| Crystal | System | Functional | Remark | Nuclear quadrupole coupling constant C_Q of ¹⁷O [MHz] | η (EFG) |
|---|---|---|---|---|---|
| melt-quenched amorphous InGaZnO$_{4}$ (quench rate 3 K/ps) | O atom (neighbours Ga at 1.88 Å (which has 4 O), Ga at 1.92 Å (3 O), Zn at 1.98 Å (4 O), Zn at 2.19 Å (4 O); 2.12 Å from the defect) at an O vacancy (charge 0; the missing O was bonded to 1 In, 1 Ga and 1 Zn; nearest metals Ga at 1.5 Å, Zn at 1.8 Å, In at 1.8 Å, In at 3.4 Å and Zn at 3.4 Å) | LAK on r2SCAN geometries | such values missed their lab check; a learned potential made the glass | 2.73 | 0.38 |